Q: What does TM give for V substituting for Nb in Nb2In (space group I4/mmm) (1 in 18) (remark: doubtful: it includes the strain energy of another functional's geometry)?
A: The substitution energy E$_{sub}$ is 0.3 eV.

Task: estimate the GGA-PBEsol result for substitutional Cd on the Al site ($\mathrm{Cd_{Al}}$) in Y$_{4}$AlS$_{3}$ (space group Cmmm, No. 65) (substituted fraction x = 1/4).
Answer: substitution energy E$_{sub}$ 0.2 eV

Task: estimate the r²SCAN result for substitutional vanadium on the Mn site in MnPtNi$_{2}$N (space group P4/mmm, No. 123) (substituted fraction x = 1/8).
Answer: substitution energy E$_{sub}$ -0.6 eV

Task: estimate the r²SCAN result for substitutional In on the Sn site ($\mathrm{In_{Sn}}$) (next to 2 Ge and 2 Sn) in SnGe$_{3}$ (space group P-1, No. 2) (substituted fraction x = 1/8).
Answer: substitution energy E$_{sub}$ 0.0 eV

Task: estimate the GGA-PBEsol result for substitutional B on the C site ($\mathrm{B_{C}}$) (next to 3 Ge and 1 Si) in Ge$_{3}$SiC (space group Cm, No. 8) (substituted fraction x = 1/6).
Answer: substitution energy E$_{sub}$ -1.0 eV

Q: What does MACE-MPA-0 (machine-learned potential) give for substitutional Sb on the S site ($\mathrm{Sb_{S}}$) (site 2 of 4) in wurtzite-kesterite Ag$_{2}$ZnSiS$_{4}$ (substituted fraction x = 1/16)?
A: The substitution energy E$_{sub}$ is 1.8 eV.

Q: What does r²SCAN give for Ge substituting for Ga in GaBP2 (space group Pmc21) (1 in 8)?
A: The substitution energy E$_{sub}$ is 1.7 eV.

Task: estimate the LDA result for Ta substituting for Zr in MgZrRhIn (space group F-43m) (1 in 16) (remark: doubtful: it includes the strain energy of another functional's geometry).
Answer: substitution energy E$_{sub}$ 1.5 eV

Q: What does HSE give for substitutional B on the Si site ($\mathrm{B_{Si}}$) in CdSiN$_{2}$ (space group I-42d, No. 122) (substituted fraction x = 1/8) (remark: doubtful: it includes the strain energy of another functional's geometry)?
A: The substitution energy E$_{sub}$ is 4.1 eV.

Task: estimate the MS-B86bl result for substitutional Mn on the Fe site ($\mathrm{Mn_{Fe}}$) in Nb$_{2}$V$_{3}$Fe (space group R-3m, No. 166) (substituted fraction x = 1/4) (remark: doubtful: it includes the strain energy of another functional's geometry).
Answer: substitution energy E$_{sub}$ -0.2 eV

Q: What does GGA-PBEsol give for substitutional N on the O site ($\mathrm{N_{O}}$) (site 4 of 7) in Na$_{2}$ZrGe$_{2}$O$_{7}$ (space group P-1, No. 2) (substituted fraction x = 1/14)?
A: The substitution energy E$_{sub}$ is 5.1 eV.

Task: estimate the LDA result for substitutional Ge on the Al site ($\mathrm{Ge_{Al}}$) (12-fold site) in Mn$_{3}$CoAl$_{4}$ (space group P4/mmm, No. 123) (substituted fraction x = 1/16) (remark: doubtful: it includes the strain energy of another functional's geometry).
Answer: substitution energy E$_{sub}$ 0.5 eV

Q: What does r²SCAN give for substitutional Sn on the Ti site ($\mathrm{Sn_{Ti}}$) (site 1 of 4) in Ti$_{8}$CN$_{4}$ (space group P-4m2, No. 115) (substituted fraction x = 1/16)?
A: The substitution energy E$_{sub}$ is 5.4 eV.

Task: estimate the r2SCAN+rVV10 result for substitutional Y on the Lu site ($\mathrm{Y_{Lu}}$) (site 3 of 4) in Sr$_{3}$Lu$_{4}$O$_{9}$ (space group R3, No. 146) (substituted fraction x = 1/8).
Answer: substitution energy E$_{sub}$ 0.0 eV

Task: estimate the HSE06+D3(BJ) result for substitutional Mg on the Ca site ($\mathrm{Mg_{Ca}}$) in Ca$_{2}$Bi$_{2}$Se$_{5}$ (space group P-3m1, No. 164) (substituted fraction x = 1/8).
Answer: substitution energy E$_{sub}$ 1.8 eV

Task: estimate the HSE result for substitutional Cd on the Au site ($\mathrm{Cd_{Au}}$) in TiAu$_{4}$Zn$_{3}$ (space group P4/mmm, No. 123) (substituted fraction x = 1/16) (remark: doubtful: it relaxed to a cell whose proportions differ from the given one's by over 8%).
Answer: substitution energy E$_{sub}$ 0.6 eV

Task: estimate the GGA-PBEsol result for substitutional La on the Y site ($\mathrm{La_{Y}}$) in YZnNiGe$_{2}$ (space group I-4m2, No. 119) (substituted fraction x = 1/5).
Answer: substitution energy E$_{sub}$ -0.1 eV

Task: estimate the HSE result for substitutional Zn on the In site ($\mathrm{Zn_{In}}$) in BaCu$_{3}$InS$_{4}$ (space group Ama2, No. 40) (substituted fraction x = 1/4) (remark: doubtful: it includes the strain energy of another functional's geometry).
Answer: substitution energy E$_{sub}$ 0.7 eV

Q: What does r²SCAN give for Ca substituting for V in A15 V3Ge (space group Pm-3n) (1 in 24)?
A: The substitution energy E$_{sub}$ is 3.4 eV.

Task: estimate the GGA-PBEsol result for S substituting for O (site 1 of 6) in Y4Zr3O12 (space group P-1) (1 in 24).
Answer: substitution energy E$_{sub}$ 3.5 eV

Task: estimate the BEEF-vdW result for substitutional Pb on the In site ($\mathrm{Pb_{In}}$) in Y$_{4}$Zn$_{3}$In (space group R-3m, No. 166) (substituted fraction x = 1/4) (remark: doubtful: it includes the strain energy of another functional's geometry).
Answer: substitution energy E$_{sub}$ 0.1 eV

Task: estimate the PET-OMat-S+D3(BJ) (machine-learned potential) result for Al substituting for Ge in K2Cu2GeS4 (space group P2/c) (1 in 4).
Answer: substitution energy E$_{sub}$ -1.8 eV

Q: What does r2SCAN+D3(BJ)-ATM give for substitutional B on the C site ($\mathrm{B_{C}}$) (4-fold site) in GeSi$_{3}$C$_{3}$Sn (space group Amm2, No. 38) (substituted fraction x = 1/12)?
A: The substitution energy E$_{sub}$ is -0.1 eV.

Q: What does rMS-RPBEl give for substitutional As on the Se site ($\mathrm{As_{Se}}$) in Sn$_{3}$SeTe$_{2}$ (space group P-3m1, No. 164) (substituted fraction x = 1/4) (remark: doubtful: it includes the strain energy of another functional's geometry)?
A: The substitution energy E$_{sub}$ is 0.6 eV.